Computed values

r²SCAN predicts that MnAl2VSe5 (P3m1, No. 156) has a largest site-resolved magnetic moment of 4.33 μ_B, a spontaneous magnetization of 0.00 T and an energy by which FM order is favored over the best competing order of -91.4 meV per magnetic atom.